{"compound": "TaC", "space_group": "Fm-3m", "system": "Ar trapped at a vacancy of Ta, Ar next to 6 C and 12 Ta", "method": "r2SCAN meta-GGA", "minimum Ar-C distance [Å]": 2.44, "minimum Ar-Ta distance [Å]": 3.15, "Ar–vacancy distance (vacancy on the nearest ideal Ta site) [Å]": 0.00}